Simulation summary

The (001) surface of Tl2RuCl2Br4 (space group C2/m, No. 12) (thickness t = 5.8 Å) was studied in r2SCAN meta-GGA, where its surface energy equals 0.07 J/m2.
Within vdW-DF-cx, neutral V_Te (site 2 of 4) in Sb6S2Te7 (space group P-1, No. 2) (cell size N_atoms = 30) is found to have a calculated largest eigenvalue gap in the neighborhood of the Fermi level of 0.281 eV and a calculated occupied-unoccupied gap of 0.281 eV.
A (100)-oriented film of intermetallic PdCu3 (thickness ≈ 7 Å, Zn substituted for the outermost Cu) was studied in SG4, where its density of states N(E) averaged over approximately E_F ± 0.2 eV equals 0.463 states/eV per atom.
Within r2SCAN+D3(BJ)-ATM, the (010) surface of BaSrGe2 (barium strontium germanide) (space group Pmc2_1, No. 26) (thickness t = 12.5 Å) is found to have a WF of 2.51 eV.
Within r2SCAN meta-GGA, neutral C_i in intermetallic Zr2AuAg (space group P4/mmm, No. 123) (cell size N_atoms = 32) is found to have a density of states N(E) averaged over approximately E_F ± 0.4 eV of 0.943 states/eV per atom.
Within r2SCAN meta-GGA, neutral V_Ir (site 1 of 2) in intermetallic Ir2Ni (space group Pnma, No. 62) (cell size N_atoms = 24) is found to have a mean outward relaxation of the nearest neighbours around the defect of -0.031 Å and a largest displacement of a host atom of 0.060 Å.
In substituting for Al (5-fold site) in LaAl3Si (space group I4mm) (1 in 15) was studied in HSE06 hybrid DFT, where its density of states N(E) averaged over approximately E_F ± 0.4 eV equals 0.353 states/eV per atom.
Within DFT-LDA, Lu substituting for Nb in C15 NbCo2 (space group Fd-3m) (1 in 8) (remark: doubtful: it includes the strain energy of another functional's geometry) is found to have a substitutional energy of 1.35 eV.
A sheet of ZnMoF6 (space group C2/m) (2 layers) was studied in DFT-LDA, where its maximum local spin moment equals 1.625 Bohr magnetons.
Within DFT (PBEsol), neutral V_Sr (3-fold site) in Sr2Zn2Sb2O (space group P6_3/mmc, No. 194) (42-atom supercell, referenced to the pure elements) is found to have a formation energy E_f of 4.58 eV.
Within HSE06 hybrid DFT, Hg_Al in Ga2AlAsSe3 (space group Cm, No. 8) (on 1 of 6 sublattice sites) is found to have a calculated occupied-unoccupied gap of 0.000 eV.
Within DFT (PBEsol), the (110) surface of CrMnRuSb (space group F-43m) (6.5 Å film) (remark: doubtful: the cells may be in different spin or electronic states, so their differences needn't come from the stated change) is found to have a surface energy of 2.16 J/m2.